{"formula": "GaAlCO", "sg": "P3m1", "xc": "PET-OMat-S (machine-learned potential)", "volume [Å³ per atom]": 12.3}
{"formula": "MgAu6Zn", "sg": "P4/mmm", "xc": "LDA", "volume [Å³ per atom]": 16.3}
{"formula": "Sr₂HfRuO₆", "sg": "P4/mbm, no. 127", "case": "+1% equibiaxial strain in (001)", "xc": "r2SCAN", "lattice constant a [Å]": 5.649, "lattice constant c [Å]": 8.108, "density [g/cm³]": 7.070, "mean distance to the nearest neighbour [Å]": 2.136, "shortest distance from Ru to its first shell of neighbours [Å]": 1.999, "longest distance from Ru to its first shell of neighbours [Å]": 2.002}
{"formula": "Mg3Sn2O5", "sg": "I4/mmm", "xc": "PBE", "mean electron effective mass [electron masses]": 0.30}